CdAl<sub>3</sub>Sb<sub>5</sub> (C2) was studied in r2SCAN+rVV10, where its formation enthalpy equals -0.13 eV/atom.
CoRuWTe6 (P63mc) was studied in r2SCAN+rVV10, where its formation enthalpy equals -0.09 eV/atom.
Within r2SCAN+U, MgCd<sub>2</sub>FeSn<sub>2</sub>O<sub>8</sub> (P222<sub>1</sub>) is found to have a formation enthalpy of -1.89 eV/atom.
Cu<sub>2</sub>Ge<sub>2</sub>O<sub>5</sub> (Pnma) was studied in r2SCAN, where its formation enthalpy equals -1.24 eV/atom.
Within r2SCAN, MnV<sub>5</sub>N<sub>3</sub>H (Cm) is found to have a formation enthalpy of -0.86 eV/atom.
Pt<sub>3</sub>P<sub>4</sub> (P-1) was studied in r2SCAN+rVV10, where its formation enthalpy equals -0.64 eV/atom.
HfMnSn<sub>2</sub> (Cm) was studied in r2SCAN, where its formation enthalpy equals -0.16 eV/atom.
Within r2SCAN+rVV10, Ge<sub>2</sub>SiP<sub>4</sub> (R-3) is found to have a formation enthalpy of -0.05 eV/atom.
Within r2SCAN+rVV10, Sn3Se7 (P1) is found to have a formation enthalpy of -0.39 eV/atom.
RbAu (Pm-3m) was studied in r2SCAN, where its formation enthalpy equals -0.31 eV/atom.
AsCa<sub>3</sub>F<sub>5</sub>Mn (P-3m1, no. 164) was studied in r2SCAN+U, where its formation enthalpy equals -3.31 eV/atom.
Within r2SCAN, ordered YFe<sub>2</sub>Sn<sub>0.5</sub>Ge<sub>1.5</sub> (Amm2) is found to have a formation enthalpy of -0.39 eV/atom.
Within r2SCAN, LuMoO<sub>3</sub> (Immm) is found to have a formation enthalpy of -2.80 eV/atom.
Within r2SCAN+rVV10, NiBSb<sub>2</sub> (C2/m) (spin-unpolarized) is found to have a formation enthalpy of -0.07 eV/atom.
Li<sub>2</sub>Sr<sub>2</sub>O<sub>3</sub> (I4/mmm) was studied in r2SCAN, where its formation enthalpy equals -2.37 eV/atom.
Rb7Li5Cd3Mn2Fe2Se14 (C2) was studied in r2SCAN+rVV10, where its formation enthalpy equals -1.16 eV/atom.
S (I4mm) was studied in rev-vdW-DF2, where its formation enthalpy equals 0.04 eV/atom. In the lab, S (monoclinic, P21/c) shows a formation enthalpy of 0.3 kJ/mol (298 K, calorimetry).
Within r2SCAN, Ni2TaSi (Pmn21) is found to have a formation enthalpy of -0.55 eV/atom.
Within r2SCAN+U, MnGeO<sub>2</sub>(BO<sub>3</sub>) (P2<sub>1</sub>/c) is found to have a formation enthalpy of -2.16 eV/atom.
Within r2SCAN+U, LaMnF6 (P21/c) is found to have a formation enthalpy of -3.61 eV/atom.
Within r2SCAN, La<sub>21</sub>Mn<sub>8</sub>Sn<sub>7</sub>C<sub>12</sub> (Fm-3m) is found to have a formation enthalpy of -0.53 eV/atom.
Sc2SiSe5 (Imm2) was studied in r2SCAN+rVV10, where its formation enthalpy equals -1.38 eV/atom.
Within r2SCAN, CsCl-type CdO is found to have a formation enthalpy of -0.83 eV/atom. When CdO (monteponite, Fm-3m) is measured, the formation enthalpy is -258.2 kJ/mol.
CrHfNSe<sub>2</sub> (R-3m) was studied in r2SCAN+rVV10, where its formation enthalpy equals -1.35 eV/atom.